| formula | case | method | remark | Arrhenius parameter E_a of molecular desorption at 250 °C [eV] | log10[k_des,mol (s⁻¹)] at 150 °C | log10[k_des,mol (s⁻¹)] at 250 °C | log10[k_des,mol (s⁻¹)] at 350 °C | log10[k_des,mol (s⁻¹)] at 450 °C |
|---|---|---|---|---|---|---|---|---|
| amorphous HfO2 surface with an OH density of 6.7 nm⁻² | BCl3 adsorbed, A = 1.19 nm² per cell | transition-state theory on HSE06-D3(BJ)//r2SCAN+rVV10 | not checked against measurements; includes a surface proton's move; one patch of a glass that a learned potential made | 2.32 | -10.3 | -5.0 | -1.4 | 1.1 |